First-principles data

## Si: silicon with 2 B added and 4 Si removed, in charge state −1, structure 4ae538
PBEsol results
energy change from the start: -0.26 eV

## Al2O3: α-Al2O3 with 1 C, 1 Mg and 2 H added, and 2 Al removed, in charge state +2, structure 231de5
PBEsol results
energy change from the start: 0.02 eV

## Ge: germanium with 1 O, 2 P and 1 H added, and 2 Ge removed, in charge state +1, structure bf7f1d
PBEsol results
energy change from the start: 0.28 eV

## BN: monolayer hexagonal BN with 1 C, 1 O and 1 H added, and 1 B and 2 N removed, structure 51d35b
PBEsol results
energy change from the start: -2.32 eV

## HfO2: monoclinic HfO2 with 3 C, 1 F and 1 H added, and 3 O removed, in charge state +2, structure 95853c
r2SCAN results
energy change from the start: -5.91 eV

## GaN: GaN with 1 C, 1 Ga and 1 O added, and 2 N removed, in charge state +1, structure 3b8e4f
PBEsol results
energy change from the start: 0.12 eV

## AlN: AlN with 2 B and 1 Si added, and 2 Al removed, in charge state +2, structure 9d1e8d
PBEsol results
energy change from the start: -0.41 eV

## TiN: the TiN(001) surface with 1 Cl and 2 O added, and 1 N removed, structure 3726cc
PBEsol results
energy change from the start: -0.14 eV

## SiC: 4H-SiC with 1 C, 2 N and 1 P added, and 3 Si removed, structure 66b968
r2SCAN results
energy change from the start: -1.71 eV